crystal & space group & functional & electron effective mass [m_e] \\
\hline
rhombohedral CdK$_{3}$P$_{2}$Rb & R3m, rhombohedral & r²SCAN & 0.29 \\